Co3Ni5 in Pmm2, no. 25
functional: PBEsol
density of electronic states g(E) within roughly 0.2 eV on either side of the Fermi level: 1.239 states/eV per atom
DOS spin polarization near EF: -74.23 %
largest on-site spin moment: 1.716 Bohr magnetons

ScBN2 in C2/m, no. 12, +1% uniaxial strain along [100]
functional: PBEsol
density of electronic states g(E) within roughly 0.2 eV on either side of the Fermi level: 0.138 states/eV per atom
strain energy Es: 1.032 meV atom⁻¹
σ (uniaxial, tension positive): 3.549 GPa

NbNi2Al5 in I4/mmm, no. 139
functional: revTPSS
density of electronic states g(E) within roughly 0.2 eV on either side of the Fermi level: 0.290 states/eV per atom

Ti3MoCN in Amm2, no. 38
functional: optB88-vdW
density of electronic states g(E) within roughly 0.2 eV on either side of the Fermi level: 0.533 states/eV per atom

AgCu4Mg3Zn in Fmm2, no. 42
functional: optB86b-vdW
density of electronic states g(E) within roughly 0.2 eV on either side of the Fermi level: 0.286 states/eV per atom

K2NiBr4 in I4/mmm
functional: PBEsol
density of electronic states g(E) within roughly 0.2 eV on either side of the Fermi level: 0.269 states/eV per atom
DOS spin polarization near EF: 17.29 %
largest on-site spin moment: 0.372 Bohr magnetons

CrMnIrNi in Pmmm, no. 47
functional: r2SCAN
remark: not the ground state; doubtful
density of electronic states g(E) within roughly 0.2 eV on either side of the Fermi level: 0.933 states/eV per atom
average band velocity magnitude at EF: 3.233 10⁵ m/s
GH: 167.5 GPa
isotropic Young's modulus in the Voigt–Reuss–Hill (VRH) scheme: 424.4 GPa
Poisson's ratio (Hill): 0.267
polycrystalline longitudinal sound velocity: 6.419 km s⁻¹

Co2PtPd in Pmmm, no. 47
functional: PBEsol
density of electronic states g(E) within roughly 0.2 eV on either side of the Fermi level: 1.164 states/eV per atom
average band velocity magnitude at EF: 3.102 10⁵ m/s
DOS spin polarization near EF: -68.90 %
largest on-site spin moment: 1.841 Bohr magnetons
E_MCA (positive: easy axis, negative: easy plane): 0.428 meV atom⁻¹
volumetric magnetocrystalline anisotropy Kmc (positive for easy axis, negative for easy plane): 5.362 MJ/m³

Mn2Fe3Al4 in P-3m1, no. 164, at 8 GPa
functional: r2SCAN
density of electronic states g(E) within roughly 0.2 eV on either side of the Fermi level: 0.446 states/eV per atom
DOS spin polarization near EF: -14.36 %
largest on-site spin moment: 3.068 Bohr magnetons

Ti2MoGa2 in P4/mbm
functional: optB86b-vdW
density of electronic states g(E) within roughly 0.2 eV on either side of the Fermi level: 0.667 states/eV per atom

FeCo3B4 in Pmm2, no. 25
functional: TM
density of electronic states g(E) within roughly 0.2 eV on either side of the Fermi level: 0.398 states/eV per atom
DOS spin polarization near EF: 8.00 %
largest on-site spin moment: 0.912 Bohr magnetons

rock-salt lutetium bismuthide in Fm-3m, no. 225, -1.5% uniaxial strain along [001], other dimensions held
functional: LDA+SOC
density of electronic states g(E) within roughly 0.2 eV on either side of the Fermi level: 0.189 states/eV per atom
average band velocity magnitude at EF: 6.865 10⁵ m/s